Computed values

## vacancy-compensated layered hexagonal Al$_{0.75}$Sc$_{0.25}$N (buckling fixed at zero, 18.8 cation% Mg, 6.25% of N sites vacant), σ = 0, single SQS configuration, Al$_{27}$Sc$_{12}$Mg$_{9}$N$_{45}$
GGA-PBEsol results
remark: not checked against measurements
a-axis length: 3.457 angstrom
lattice constant c: 4.287 angstrom

## vacancy-compensated layered hexagonal Al$_{0.75}$Sc$_{0.25}$N (buckling fixed at zero, 18.8 cation% Ca, 6.25% of N sites vacant), σ = 0, single SQS configuration, Al$_{27}$Sc$_{12}$Ca$_{9}$N$_{45}$
LDA results
remark: not checked against measurements
a-axis length: 3.514 angstrom
lattice constant c: 4.328 angstrom

## polar orthorhombic (Pca21) Hf0.5Zr0.5O2 with Y on 6.25% of the cation sites and compensating vacancies on 1.56% of the O sites, (111) film at 0% biaxial strain, one quasi-random Hf15Zr15Y2O63 cell
r²SCAN results
remark: not checked against measurements
a-axis length: 5.271 angstrom
b-axis lattice constant: 5.069 angstrom
lattice constant c: 5.113 angstrom

## Ca-doped zinc-blende ZnO (50% of cations replaced), σ = 0, single SQS configuration, Zn$_{24}$Ca$_{24}$O$_{48}$
r2SCAN+rVV10 results
remark: not checked against measurements
a-axis length: 4.841 angstrom

## wurtzite AlN with Y on 8.33% of the cation sites, (0001) film at -1% biaxial strain, one quasi-random Al44Y4N48 cell
GGA-PBEsol results
remark: not checked against measurements
a-axis length: 3.142 angstrom
lattice constant c: 5.062 angstrom

## w-Al$_{0.67}$Sc$_{0.33}$N:Ga with Ga at 16.7% of cation sites, σ = 0, single SQS configuration, Al$_{24}$Sc$_{16}$Ga$_{8}$N$_{48}$
LDA results
a-axis length: 3.249 angstrom
lattice constant c: 4.985 angstrom

## polar orthorhombic Hf$_{0.5}$Zr$_{0.5}$O$_{2}$ (space group Pca2_1) with 3.12% of the cations replaced by Y and 1.56% of the anions replaced by H, σ = 0, single SQS configuration, Zr$_{16}$Hf$_{15}$YO$_{63}$H
HSE results
remark: not checked against measurements
a-axis length: 5.260 angstrom
b-axis lattice constant: 5.053 angstrom
lattice constant c: 5.082 angstrom

## w-AlN:B with B at 16.7% of cation sites, (0001) film, +2% biaxial strain, one Al$_{40}$B$_{8}$N$_{48}$ SQS
LDA results
remark: not checked against measurements
a-axis length: 3.062 angstrom
lattice constant c: 4.749 angstrom

## (Be, Si)-codoped w-GaN with Be on 16.7% and Si on 16.7% of cation sites, σ = 0, single SQS configuration, Ga$_{32}$Be$_{8}$Si$_{8}$N$_{48}$
LDA results
remark: not checked against measurements
a-axis length: 3.060 angstrom
lattice constant c: 4.981 angstrom

## yttrium-doped ZrO$_{2}$ in the polar Pca2_1 phase, Y on 6.25% of cation sites with compensating V_O on 1.56% of O sites, (111) film, -2% biaxial strain, one Zr$_{30}$Y$_{2}$O$_{63}$ SQS
GGA-PBEsol results
remark: not checked against measurements
a-axis length: 5.215 angstrom
b-axis lattice constant: 5.033 angstrom
lattice constant c: 5.080 angstrom

## ZnO with 50% cation-site Mg doping in the layered-hexagonal (h-BN-type) phase, layers held planar, Zn$_{24}$Mg$_{24}$O$_{48}$ SQS supercell, one configuration, coherent with wurtzite (0001) at +2% biaxial strain
r2SCAN+rVV10 results
remark: not checked against measurements
a-axis length: 3.312 angstrom
lattice constant c: 4.476 angstrom

## zinc blende GaN with Mg on 12.5% of the cation sites and Ti on 12.5% of the cation sites, stress-free, one quasi-random Ga36Mg6Ti6N48 cell
r²SCAN results
remark: not checked against measurements
a-axis length: 4.535 angstrom

## magnesium-doped ZrO$_{2}$ in the polar Pca2_1 phase, Mg on 3.12% of cation sites with compensating V_O on 1.56% of O sites, (111) film, +3% biaxial strain, one Zr$_{31}$MgO$_{63}$ SQS
r2SCAN+rVV10 results
remark: not checked against measurements; the polar phase is strongly distorted
a-axis length: 5.326 angstrom
b-axis lattice constant: 5.125 angstrom
lattice constant c: 5.131 angstrom

## w-GaN:Y with Y at 33.3% of cation sites, σ = 0, single SQS configuration, Ga$_{32}$Y$_{16}$N$_{48}$
r2SCAN+rVV10 results
remark: not checked against measurements
a-axis length: 3.398 angstrom
lattice constant c: 5.298 angstrom

## w-GaN:La with La at 8.33% of cation sites, (0001) film, 0% biaxial strain, one Ga$_{44}$La$_{4}$N$_{48}$ SQS
r²SCAN results
remark: not checked against measurements
a-axis length: 3.256 angstrom
lattice constant c: 5.260 angstrom

## wz-AlN with B on 25% of all cation sites, added plane by plane to adjacent (0001) layers, Al$_{36}$B$_{12}$N$_{48}$ supercell, zero stress
HSE results
remark: not checked against measurements
a-axis length: 3.094 angstrom
lattice constant c: 4.715 angstrom

## polar orthorhombic (Pca21) Hf0.5Zr0.5O2, (011) film at -1% biaxial strain, one quasi-random Hf16Zr16O64 cell
r²SCAN results
remark: not checked against measurements
a-axis length: 5.214 angstrom
b-axis lattice constant: 5.052 angstrom
lattice constant c: 5.072 angstrom

## Mo$_{2}$BC (Cmcm, No. 63), with b the longest axis and c the shortest
r²SCAN results
remark: the lattice has imaginary phonons at 295 K in one or more functionals
unit cell dimension a: 3.098 angstrom
cell length b: 17.407 angstrom
lattice parameter c: 3.065 angstrom

## (B, La)-codoped w-AlN with B on 4.17% and La on 4.17% of cation sites, σ = 0, single SQS configuration, Al$_{44}$B$_{2}$La$_{2}$N$_{48}$
LDA results
remark: not checked against measurements
a-axis length: 3.100 angstrom
lattice constant c: 4.968 angstrom

## rutile TiO$_{2}$/ZrO$_{2}$ (001) superlattice, 3 and 1 cation planes in turn, stress-free, space group Imma, the ideal rutile cell's axes a ≤ b
GGA-PBEsol results
remark: not checked against measurements
unit-cell dimension a: 4.672 angstrom
b-axis length: 4.672 angstrom
lattice parameter c: 3.029 angstrom
unit-cell volume per formula unit (V/Z): 33.04 Å³
max(abs(α − 90°), abs(β − 90°), abs(γ − 90°)): 1.5 degrees

## lutetium-doped ZrO$_{2}$ in the polar Pca2_1 phase, Lu on 6.25% of cation sites with compensating V_O on 1.56% of O sites, (001) film, -2% biaxial strain, one Zr$_{30}$Lu$_{2}$O$_{63}$ SQS
r2SCAN+rVV10 results
remark: not checked against measurements
a-axis length: 5.169 angstrom
b-axis lattice constant: 4.970 angstrom
lattice constant c: 5.176 angstrom

## oxygen-doped wurtzite Al$_{0.67}$Sc$_{0.33}$N (6.25% of the anion sites) with 2.08% compensating cation vacancies, σ = 0, single SQS configuration, Al$_{31}$Sc$_{16}$N$_{45}$O$_{3}$
r2SCAN+rVV10 results
remark: not checked against measurements
a-axis length: 3.263 angstrom
lattice constant c: 4.998 angstrom

## w-AlN:In with In at 16.7% of cation sites, (0001) film, -3% biaxial strain, one Al$_{40}$In$_{8}$N$_{48}$ SQS
r2SCAN+rVV10 results
remark: not checked against measurements
a-axis length: 3.077 angstrom
lattice constant c: 5.188 angstrom

## Sr-site-substituted SrTiO$_{3}$ in the perovskite structure (4 Ba per 8 f.u.), one quasi-random cell, (001) film at -2% biaxial strain, space group P42mc, pseudocubic axes a ≤ b
GGA-PBEsol results
remark: not checked against measurements; for one orientation of the dopants
unit-cell dimension a: 3.862 angstrom
b-axis length: 3.862 angstrom
lattice parameter c: 4.063 angstrom
unit-cell volume per formula unit (V/Z): 60.60 Å³
mean interoctahedral B–X–B bond angle: 171.7 degrees